SbO<sub>2</sub>F (C2/c), 600 K
functional: r2SCAN
lattice component of thermal conductivity (κ<sub>l</sub>): 9.4 W/m·K
lattice contribution to thermal conductivity in the isotopically pure limit: 9.5 W/m·K
lattice thermal conductivity κ<sub>L</sub> for 100 nm grains: 7.0 W/m·K
lattice contribution to the thermal diffusivity: 3.1 mm²/s
C<sub>V</sub>: 3.03 MJ/(m³ K)
heat-capacity-weighted mean anharmonic linewidth relative to frequency (%): 3.3

Na<sub>2</sub>Zn<sub>2</sub>O<sub>3</sub> (P2<sub>1</sub>/c)
functional: r2SCAN+SOC
intrinsic carrier conc. (T = 900 K): 3.5e+15 per cm³